Simulation summary

crystal  functional  surface concentration of electrically active dopant [10¹⁹ cm⁻³]
15 nm of Ge with 4×10²⁰ cm⁻³ P on 1×10¹⁷ cm⁻³ Ga, after 10 s at 800 °C  VASP (LDA)  7.38
Si:P (40 nm, 4×10²⁰ cm⁻³) on Si:B (2×10¹⁸ cm⁻³) annealed for 0.001 s at 1165 °C  r2SCAN solubility by mass action in a pair-diffusion simulation  25.3
45 nm of Si with 5×10²⁰ cm⁻³ As on 6×10¹⁷ cm⁻³ In, after 0.002 s at 1250 °C with 5 times the interstitials  r2SCAN solubility by mass action in a pair-diffusion simulation  24.0
60 nm thick Ge layer doped with 1×10²⁰ cm⁻³ As on a substrate with 1×10¹⁶ cm⁻³ Ga after annealing for 0.03 s at 800 °C  VASP (LDA)  5.68
Si:As (34 nm, 4×10²⁰ cm⁻³) on Si:B (5×10¹⁸ cm⁻³) annealed for 0.075 s at 1150 °C with 2.3× interstitials  r2SCAN solubility by mass action in a pair-diffusion simulation  15.9
Si:P (20 nm, 4×10²⁰ cm⁻³) on Si:In (1×10¹⁸ cm⁻³) annealed for 0.008 s at 1200 °C  r2SCAN solubility by mass action in a pair-diffusion simulation  27.6